crystal, symmetry, system, method, surface energy per unit area [J m⁻²]
Cs2Rb4O, I4/mmm, (001) surface, DFT-r2SCAN, 0.07
(-311)-oriented AgGe15Te8Se8 surface, P1, -, DFT-r2SCAN, 0.23
(010)-oriented ZnNiSi2O6 surface, C2/c, -, DFT-r2SCAN, 0.94
(0001)-oriented Zr3TlC2 surface, P6_3/mmc, -, DFT-r2SCAN, 1.66